Si2CN4 in Aea2, Ru on Si's site
functional: r2SCAN
Bader charge of the Ru atom (defect charge +1): 1.59 e
Bader charge of the Ru atom (defect charge 0): 1.44 e
Bader charge of the Ru atom (defect charge -1): 1.28 e

luzonite Ga3AlAs4, Ga-site Ru, atomically ordered alloy
functional: r2SCAN
Bader charge of the Ru atom (defect charge +1): 0.15 e
Bader charge of the Ru atom (defect charge 0): 0.14 e
Bader charge of the Ru atom (defect charge -2): 0.05 e

zincblende zinc monosulfide in F-43m, Ru in an interstitial position
functional: r2SCAN
Bader charge of the Ru atom (defect charge +2): 0.54 e
Bader charge of the Ru atom (defect charge +1): 0.35 e
Bader charge of the Ru atom (defect charge 0): 0.15 e
Bader charge of the Ru atom (defect charge -1): -0.12 e
Bader charge of the Ru atom (defect charge -2): -0.30 e